DFT results

formula & space group & system & functional & remark & result \\
\hline
monoclinic HfO2 & P21/c & Sn on Hf's site, in its lowest form at each charge & HSE & not checked against measurements & defect relaxation volume for q = 0 0.1 Å³; biaxial strain coefficient of the formation energy, (001) plane, tensile strain positive, charge state q = 0 32 meV/%; strain derivative of the defect formation energy under uniaxial tension along [100], charge state 0 2 meV/% \\
C54 TiSi2 & #70 & Si-site Al & r²SCAN & not checked against measurements & trace of the relaxation volume tensor 3.6 Å³; slope of the defect formation energy versus biaxial strain in the (001) plane (tensile positive) -41 meV/%; strain derivative of the defect formation energy under uniaxial tension along [100] -22 meV/% \\